We ran DFT-PBEsol on Fe7Ni2 (P-3m1) and found that its density is 8.455 g/cm³, its mean distance to the nearest neighbour is 2.419 Å, its lattice constant a is 3.981 Å, its lattice constant c is 7.274 Å and its mean distance from the Ni site to its 8 nearest neighbours is 2.436 Å. We ran PET-MAD-S 1.6 (machine-learned potential) on MgCdSTe (R3m) and found that its shear modulus (Hill average) is 16.69 GPa, its Young's modulus (Hill average) is 44.62 GPa, its elastic constant C11 is 70.20 GPa, its elastic constant C12 is 32.83 GPa, its elastic constant C13 is 30.37 GPa and its elastic constant C33 is 81.94 GPa. When USiO4 (uranium(IV) silicate) (I41/amd) is calculated with DFT-PBEsol, the lattice constant a is 6.950 Å, the lattice constant c is 6.236 Å, the density is 7.278 g/cm³ and the mean distance to the nearest neighbour is 1.745 Å. Experimentally, it has a = 6.995, c = 6.236 Å (coffinite) and a density of 7.155 g/cm³ (coffinite (zircon type), 298 K, X-ray diffraction). When TaMoRuNi5 (Pmm2) is calculated with SevenNet-0 (machine-learned potential) (remark: without LO-TO splitting), the top optical phonon is 223 cm-1. When a sheet of CdSn5O6 (-0.8% biaxial strain in its plane) is calculated with DFT-PBEsol (remark: doubtful), the ionization energy is 4.8 eV. We ran DFT-HSE06 on YMgAsO (P4/nmm) and found that its volume is 18 Å³/atom. We ran MS-B86bl on Pd3Pb4 (C2/m) (with the lattice vectors of Pd3Sn4) and found that its density of states within about 0.2 eV of the Fermi level is 0.405 states/eV per atom. We ran r2SCAN+rVV10 on ordered Sn0.625Ge0.375O (P4mm) ((001) in-plane biaxial strain of +0.75%) and found that its strain normal to the (001) plane is -0.551 %. When Mo2CrNbN4 (P-3m1) is calculated with DFT-HSE06, the volume is 10 Å³/atom. When Ba2Pd4AuSb3 (P-4m2) is calculated with SevenNet-l3i5 (machine-learned potential), the lowest optical phonon at the zone centre (negative if imaginary) is -29.85 cm⁻¹. When Mg2Sc2Co (I4/mmm) (at 2 GPa) is calculated with DFT (LDA), the density of states within about 0.2 eV of the Fermi level is 0.669 states/eV per atom, the spin polarisation near the Fermi level is -3.14 % and the largest spin moment on one atom is 0.404 μB. We ran r2SCAN+rVV10 on In4Al2N3Sb3 (P3m1) (at 1.5 GPa) and found that its lattice constant a is 3.276 Å, its lattice constant c is 25.80 Å, its density is 6.376 g/cm³, its mean distance to the nearest neighbour is 2.310 Å, its shortest distance from In to its first shell of neighbours is 2.083 Å and its longest distance from In to its first shell of neighbours is 2.254 Å. We ran DFT (LDA) on a nanosheet of SnGeS3 (biaxially strained in plane by +1%) and found that its electron affinity is 3.8 eV. When CaZrN2O8 (P-3) is calculated with DFT-r2SCAN (remark: doubtful), the hole mass (harmonic mean over directions) is 1.850 m_e. When ordered Cs0.5K1.5S (Fmmm) is calculated with DFT-PBEsol, the energy relative to the P-4m2 order is -1.933 meV/atom. When ordered TiS0.8Se1.2 (C2/m) (ordered, space group C2/m, 23% unlike pairs) is calculated with TM, the density of states within about 0.4 eV of the Fermi level is 0.307 states/eV per atom. When Sc6Ga2N (Fm-3m) is calculated with DFT (LDA) (remark: doubtful: it includes the strain energy of another functional's geometry), the energy of formation is -0.9 eV/atom. We ran DFT-r2SCAN on SbGaO2Se (P4mm) (remark: doubtful) and found that its hole mass (harmonic mean over directions) is 0.707 m_e. When Be5Fe (F-43m) is calculated with optB88-vdW+SOC, the density of states within about 0.2 eV of the Fermi level is 0.538 states/eV per atom, the largest spin moment on one atom is 1.249 μB and the largest orbital moment on one atom, in size is 0.100 μB. We ran PBEsol+D3 on Au2Al2SeS3 (C2) and found that its mean electron mass is 0.28 m_e. We ran PET-OMat-S (machine-learned potential) on InZr3C2 (P63/mmc) and found that its volume is 17 Å³/atom. We ran DFT-r2SCAN on Au2Sb3 (P63/mmc) (with the lattice vectors of Au2Bi3) and found that its density of states within about 0.2 eV of the Fermi level is 0.514 states/eV per atom. When VPt3S3Se5 (P3m1) is calculated with DFT (LDA), the density of states within about 0.4 eV of the Fermi level is 0.394 states/eV per atom, the spin polarisation near the Fermi level is 47.61 % and the largest spin moment on one atom is 1.272 μB. When Al6N4PAs (P3m1) (with the lattice vectors of Ga6N4PAs) is calculated with DFT-PBEsol, the density of states within about 0.4 eV of the Fermi level is 0.125 states/eV per atom, the shear modulus (Hill average) is 53.79 GPa, the Young's modulus (Hill average) is 137.2 GPa, the elastic constant C11 is 170.5 GPa, the elastic constant C12 is 48.61 GPa and the elastic constant C13 is 73.01 GPa.